We ran r2SCAN on substitutional Cl on the O site in amorphous In-Zn-O (In:Zn = 1:3) (charge +1, as a chloride ion, with Cl bonded to In at 2.42 Å, Zn at 2.54 Å, In at 2.57 Å, In at 3.00 Å) (remark: a learned potential made the glass) and found that its highest harmonic wavenumber of the defect with the host atoms frozen is 331 1/cm and its q_Bader of that Cl is -0.62 e.
We ran r2SCAN on the Σ59 (553)[1-10] symmetric tilt grain boundary in rock-salt HfN (remark: not checked against measurements; a lower structure may exist; the cut leaves faces that lie above the crystal's plain ones; may depend on the cell's size) and found that its work of separation is 3.62 J m-2.
When a slab model of the tetragonal HfO2 (100) surface (P42/nmc, free-standing, 8 cation layers) (Miller indices referred to a 3.6 × 3.6 × 5.2 Å cell, 1 NH3 adsorbed per 37 Å² surface cell on each side) is calculated with r²SCAN+rVV10 (remark: not checked against measurements; it may have no barrier to the lower form; rough, as the bare film leaves this phase; only metastable), the energy of adsorption on the initially bare film, per NH3 (negative when energetically favoured) is -0.960 eV.
When the gas-phase dissociation Sb(vinyl) → Sb + C2H3 is calculated with CCSD(T)//ωB97X-D3(BJ) (remark: not checked against measurements), the dissociation energy at 0 K is 2.37 eV.
When an O atom (bonded to 2 In and 1 Ga; 2.96 Å from the defect) at an O vacancy holding one H (charge +1; as H on metal; the missing O was bonded to 2 In and 1 Zn; nearest metals In at 2.1 Å, Zn at 2.5 Å, In at 2.6 Å, Zn at 2.9 Å and Zn at 3.7 Å) in underdense amorphous InGaZnO4 of density 4.75 g/cm³ is calculated with LAK on r²SCAN geometries (remark: such values missed their lab check; a learned potential made the glass), the ¹⁷O quadrupole coupling constant (C_Q) is 5.79 MHz.
When gaseous Ta(SiH3)Cl4 (name: tetrachloro(silyl)tantalum) is calculated with ωB97M-V without VV10//ωB97X-D3(BJ) (remark: not checked against measurements), the mean static electronic polarisability is 19.7 Å³.
We ran r²SCAN+rVV10 on an isolated slab with 5 metal-atom layers built from bulk P21/c ZrO2 in the (111) orientation (H2O adsorbed on both faces, 2 per 49 Å² on each) (remark: not checked against measurements) and found that its effective CN in cation plane 1, numbered from the surface inward and averaged over both faces is 6.3, its effective CN in cation plane 2, numbered from the surface inward and averaged over both faces is 6.6 and its effective CN in cation plane 3, numbered from the surface inward and averaged over both faces is 6.7.
We ran r²SCAN+rVV10//rev-vdW-DF2 on the reaction Ir(EtCp)(chd)* → Ir(cyclo[C(CHCH3)CHCHCHCH])(chd)* + H* on Ir(211) precovered with 7.7 O per nm² (1.82 nm² cell, chd: 1,3-cyclohexadiene) (remark: the same calculation in rev-vdW-DF2 missed its lab check on clean surfaces' barriers; DFT didn't follow the whole path) and found that its activation energy from the adsorbed reactant is 0.04 eV and its apparent activation energy relative to the gas-phase reactant is -2.27 eV.
We ran PBE0-D3(BJ)/SMD//B3LYP-D4 on the aqueous cleavage of the Ge-Ge bond of Ge(GeH3)2F-GeH3 (a cluster model of germanium) by F⁻ (3 further explicit waters, etchant at 1 mol/L, associative path) (remark: this method missed its lab check; no saddle was found, so a constrained structure stands in for it; in ωB97M-V/SMD it lies below a neighboring minimum, so is no barrier from that side) and found that its ΔG of TS1 for Ge-F bond formation at 25 °C with respect to the separate reactants is 33.8 kJ/mol.
We ran HSE06 on t-phase ZrO2 (P42/nmc) doped with 6.25% Al (cation-site basis) and 3.12% F (anion-site basis) (unstressed, disorder represented by a single Zr30Al2O62F2 quasirandom cell) (remark: not checked against measurements) and found that its average high-frequency dielectric constant ε_∞ is 4.57.
We ran r²SCAN with half a core hole on an O atom (neighbours Ga at 1.90 Å (which has 4 O), In at 2.09 Å (5 O), In at 2.29 Å (6 O), In at 2.29 Å (4 O); 2.69 Å from the defect) at an O vacancy (charge 0; the missing O was bonded to 3 In; nearest metals In at 2.0 Å, In at 2.1 Å, In at 2.3 Å, In at 2.9 Å and Zn at 3.2 Å) in amorphous phase of In-Ga-Zn-O with 10:1:1 cation stoichiometry (1 eV line broadening, absolute energy scale set by the measured peak of ZnO) (remark: not checked against measurements; a learned potential made the glass; it may ionize in a larger cell) and found that its maximum cross-section σ_max of the 1st of 3 O K-edge absorption peaks is 0.68 Mb, its absolute height of the 2nd of 3 peaks in the oxygen K-edge absorption spectrum is 0.94 Mb and its oxygen K-edge X-ray absorption cross section at peak 3 of 3 is 0.94 Mb.
When gaseous OsI⁻ (quintet, anion of: osmium monoiodide) is calculated with B2GP-PLYP-D3(BJ)//ωB97X-D3(BJ) (remark: the triplet is spin-contaminated, so the true gap may differ much), the triplet–quintet electronic energy gap, E(triplet) − E(quintet) is 0.65 eV.
We ran rev-vdW-DF2 on a monolayer of PtSe2 stacked on an identically oriented ZrS2 monolayer in the AbC BcA arrangement (stacking listed bottom to top, anions in uppercase, layers strained to a common in-plane lattice constant) (remark: not checked against measurements) and found that its potential step (top vacuum minus bottom vacuum) is 92.0 mV, its interlayer shear mode of rigid layers is 13.5 1/cm and its interlayer breathing frequency ω_LB in the rigid-layer model is 32.4 1/cm.
We ran transition-state theory on HSE06-D3(BJ)//r²SCAN+rVV10 on the reaction Si4H10(g) → Si2H5* + Si2H5* (dissociative adsorption) at two bonded surface atoms (bare Si and bare Si) on otherwise H-covered Si(110) (1.25 nm² cell) (remark: r2SCAN+rVV10 missed its lab check on barriers; a lower path may exist; crowded by its periodic images) and found that its log₁₀ of the first-order rate constant for reaction from the adsorbed state, in s⁻¹, at 400 °C is 8.8, its log₁₀ of the first-order rate constant for reaction from the adsorbed state, in s⁻¹, at 600 °C is 9.7, its log₁₀ of the first-order rate constant for reaction from the adsorbed state, in s⁻¹, at 800 °C is 10.3 and its log₁₀ of the first-order rate constant for reaction from the adsorbed state, in s⁻¹, at 1000 °C is 10.7.
When the reaction BuSH → SBu* + H* (by S-H scission, opening one of the surface's Si-O bonds; BuSH = butanethiol) on α-cristobalite SiO2(101) surface with 4.9 Cl atoms per nm² (supercell area of 1.63 nm²) is calculated with r²SCAN+rVV10, the QTAIM charge of the reacting O atom at the transition state is -1.52 e, the QTAIM charge of the reacting Si atom at the transition state is 3.11 e, the QTAIM charge of the reacting S atom at the transition state is -0.67 e and the QTAIM charge of the reacting H atom at the transition state is 0.59 e.
When the gas-phase ligand exchange Ru(EtCp)(dmpd) + AlH3 → RuH(dmpd) + AlH2(EtCp) (dmpd: 2,4-dimethylpentadienyl) is calculated with transition-state theory with Eckart tunneling on PBE0-D3(BJ)//ωB97X-D3(BJ) (remark: not checked against measurements; in ωB97M-V at 300 °C it's limited by the products' separation, so only an upper bound; one step's saddle wasn't found in DFT), the log₁₀[k_∞(100 °C)/(cm³ molec⁻¹ s⁻¹)] is -35.3, the log₁₀[k_∞(200 °C)/(cm³ molec⁻¹ s⁻¹)] is -29.1, the log₁₀[k_∞(300 °C)/(cm³ molec⁻¹ s⁻¹)] is -25.1 and the log₁₀[k_∞(400 °C)/(cm³ molec⁻¹ s⁻¹)] is -22.3.
When TiI2 adsorbed at the Al-terminated γ-TiAl(110) surface is calculated with rev-vdW-DF2 (remark: this method missed its lab check), the formation energy (reference species: Ti(s), HI(g), H2(g)) is -3.81 eV.
We ran HSE06 on indium-site carbon (C_In) in ordered In0.125Al0.875N (Cm) (ordered alloy) (remark: a charge may not be stable; this method missed its lab check on levels) and found that its free-to-bound emission linewidth at 300 K (hole capture in charge state 0) is 0.78 eV.
When an O atom (bonded to 1 In, 1 Ga and 1 Zn; 3.00 Å from the defect) at an O vacancy holding one H (charge +1; as H on metal; the missing O was bonded to 2 Ga and 1 Zn; nearest metals Ga at 1.7 Å, Ga at 1.9 Å, Zn at 2.0 Å, In at 3.2 Å and Zn at 3.4 Å) in amorphous In-Ga-Zn oxide (In:Ga:Zn = 1:1:2) is calculated with r2SCAN (remark: such values missed their lab check; a learned potential made the glass), the ¹⁷O quadrupole coupling constant (C_Q) is 5.18 MHz and the EFG asymmetry parameter η is 0.11.
When the etch step (*NH)2(*O)Si(OH) + HF(g) → (*NH)(*O)SiF(OH) + *NH2 (HF breaking the Si-N back bond) on amorphous Si2N2O with 1.7 NH2, 3.4 OH and 3.4 NH per nm² (at the Si that starts bonded to O at 1.62, O at 1.66, N at 1.70 and N at 1.73 Å, whose 1.73 Å bond breaks, 1.18 nm² cell) is calculated with r²SCAN+rVV10 (remark: not checked against measurements; its edge-sharing tetrahedra may be unusually reactive; one patch of a glass that a learned potential made; one site of one small amorphous model; the surface is metastable, as it has a lower form), the product energy minus the sum of the isolated reactant energies is -1.09 eV.
We ran PW6B95-D3(BJ)//ωB97X-D3(BJ) on the gas-phase reaction CH3CH2OH + Si(O)(OSiH3)3 → CH2CH2OH + Si(OH)(OSiH3)3 (second reactant: a molecular model of a non-bridging oxygen, which is an Si-O radical; surface modeled: silica) (remark: not checked against measurements) and found that its 298 K activation enthalpy for the doublet channel measured from the separated-reactant asymptote is -32.1 kJ/mol.
We ran optB88-vdW//r²SCAN+rVV10 on the reaction [C6H4N3]* + HfCp(NMe2)3 → NMe2* + [C6H4N3]Hf(C5H5)(NMe2)2 (HfCp(NMe2)3 = (cyclopentadienyl)tris(dimethylamido)hafnium) at a full inhibitor layer of benzotriazole (bound by benzotriazole + NH2* → C6H4N3* + NH3; 3.4 per nm²), less one molecule per cell, on non-crystalline Si3N4 with 4.3 surface NH2 and 4.3 surface NH per square nanometer (supercell area of 1.16 nm²) (remark: not checked against measurements; its edge-sharing tetrahedra may be unusually reactive; one patch of a glass that a learned potential made; the slab has a lower form) and found that its E_TS relative to the separated reactants is 1.07 eV, its E_a from the adsorbed state is 2.31 eV, its adsorbed-product state energy with respect to the isolated reactants is -2.06 eV and its ΔE, separated reactants → separated products is -0.64 eV.
We ran PBEsol on w-Al0.75Sc0.25N:Y with Y at 16.7% of cation sites ((0001) film, ε_xx = ε_yy = +2%, single SQS cell (Al28Sc12Y8N48), lowest unconstrained switching pathway found, 48 f.u. switched) (remark: not checked against measurements) and found that its ferroelectric switching barrier is 33.1 meV per formula unit.
We ran r²SCAN+rVV10//rev-vdW-DF2 on the surface reaction CH3C(CH)CHC(C)CH2(ads) + O(ads) → CH3C(C)CHC(C)CH2(ads) + OH(ads) on Ru(10-15) (remark: the same calculation in rev-vdW-DF2 missed its lab check; a much lower path may exist) and found that its energy barrier measured from the isolated adsorbed reactants is 2.01 eV.
When the gas-phase reaction GeMe3Br → GeMe2Br + Me is calculated with PBE0-D3(BJ), the r(Ge-C), leaving ligand, reactant geometry is 1.940 Å, the overall Wiberg-Mayer bond order between the leaving ligand and the rest of the complex is 0.91, the relaxed force constant of the breaking bond is 265 N/m, the sum of Bader atomic charges over the leaving ligand in the reactant is -0.35 e and the vertical bond dissociation energy, electronic energy only is 370 kJ/mol.
We ran rev-vdW-DF2 on the reaction TiCp2* → Ti(cyclo[CCHCHCHCH])(Cp)* + H* on N/Ti-terminated TiN(100) (remark: this method puts whole depositions too far uphill) and found that its Δ_rE for separately adsorbed species is 0.33 eV.
When an O atom (bonded to 3 In and 1 Zn; 2.63 Å from the defect) at interstitial H (charge -1; as a hydroxyl; nearest metals Zn at 2.3 Å, In at 2.6 Å, In at 2.7 Å, In at 3.0 Å and In at 3.0 Å) in amorphous phase of In-Ga-Zn-O with 2:1:1 cation stoichiometry is calculated with LAK on r²SCAN geometries (remark: such values missed their lab check; a learned potential made the glass; it may ionize in a larger cell; metals trap two of the electrons, and in HSE06 such forms are almost never as stable as charge +1), the ¹⁷O quadrupole coupling constant (C_Q) is -1.93 MHz.
We ran r²SCAN with HSE06 band edges on interstitial Cr in ferroelectric LiNbO3 (R3c) (remark: a lower state may be missing; an unsure finite-size correction; the guest may have taken a host atom's site; such peaks were too low in GaN) and found that its free-to-bound emission peak (radiative electron capture, initial q = +4) is 2.21 eV.
When diffusion of the interstitial O along the Σ5 (210)[001] symmetric tilt grain boundary in CsCl-type NiAl is calculated with r2SCAN (remark: not checked against measurements), the E_seg relative to the same defect in bulk NiAl (negative = bound) is -2.22 eV.
We ran HSE06 on an O vacancy near the interface of orthorhombic Hf0.5Zr0.5O2(100) on amorphous Al2O3 (0.0 Å into the amorphous Al2O3 from interface 1, total charge 0, reaction: among the atoms of the O vacancy + H2, a step that breaks Al-H and Al-H and forms Zr-H and Hf-H) (remark: one path at one site in one model; the products have a lower arrangement; not checked against measurements) and found that its final-state energy on the reaction path, measured from the unreacted neutral site and isolated H2 is -1.07 eV.
When the reaction CH* → C* + H* on Si-terminated tetragonal MoSi2(112) is calculated with rev-vdW-DF2 (remark: not checked against measurements; the surface itself rearranges), the Δ_rE for separately adsorbed species is 0.95 eV.
We ran transition-state theory on ωB97M-V//PBE0-D3(BJ) on the gas-phase reaction ZnI2 + H2S → ZnI(SH) + HI (remark: not checked against measurements; the barrier from the reactants' complex may be much higher) and found that its log10 of the pseudo-first-order rate coefficient (s⁻¹) at 200 °C under 100 Pa of the co-reactant is -2.8, its log10 of the pseudo-first-order rate coefficient (s⁻¹) at 300 °C under 100 Pa of the co-reactant is -1.6 and its log10 of the pseudo-first-order rate coefficient (s⁻¹) at 400 °C under 100 Pa of the co-reactant is -0.7.